According to HSE06 with spin-orbit coupling, cubic LiCa<sub>4</sub>B<sub>3</sub>N<sub>6</sub> [Im-3m] has a conduction-band density of states mass m<sub>d</sub>* on the n-type side of 0.41 m_e and a calculated offset of the lowest direct gap above the band gap of 0.84 eV.
According to HSE06 with spin-orbit coupling, BaSe3 [P-421m] has a conduction-band density of states mass m<sub>d</sub>* on the n-type side of 0.88 m_e and a calculated offset of the lowest direct gap above the band gap of 0.08 eV.
According to HSE06 with spin-orbit coupling, beta-cadmium oxalate has a conduction-band density of states mass m<sub>d</sub>* on the n-type side of 6.20 m_e and a calculated offset of the lowest direct gap above the band gap of 0.08 eV.
At the HSE06 with spin-orbit coupling level, Mg4P6N12S [I-43m] shows a conduction-band density of states mass m<sub>d</sub>* on the n-type side of 0.52 m_e and a calculated offset of the lowest direct gap above the band gap of 0.09 eV.
At the HSE06 with spin-orbit coupling level, ilmenite sodium bismuthate shows a conduction-band density of states mass m<sub>d</sub>* on the n-type side of 0.42 m_e and a calculated offset of the lowest direct gap above the band gap of 0.10 eV.
At the HSE06 with spin-orbit coupling level, K2PbO2 [P-1] shows a conduction-band density of states mass m<sub>d</sub>* on the n-type side of 0.93 m_e and a calculated offset of the lowest direct gap above the band gap of 0.00 eV.
At the HSE06 with spin-orbit coupling level, tetragonal Mg<sub>2</sub>SeS [P-4m2] shows a conduction-band density of states mass m<sub>d</sub>* on the n-type side of 0.26 m_e and a calculated offset of the lowest direct gap above the band gap of 0.00 eV.
At the HSE06 with spin-orbit coupling level, ZnBe2Te3 [Cc] shows a conduction-band density of states mass m<sub>d</sub>* on the n-type side of 1.11 m_e and a calculated offset of the lowest direct gap above the band gap of 0.55 eV.
According to HSE06 with spin-orbit coupling, trigonal InGeSe<sub>3</sub> [P-31m] has a conduction-band density of states mass m<sub>d</sub>* on the n-type side of 0.19 m_e and a calculated offset of the lowest direct gap above the band gap of 0.20 eV.